compound & space group & method & net moment [μB per atom] \\
\hline
BaGaGe & P-6m2 & DFT-r2SCAN & 0.00 \\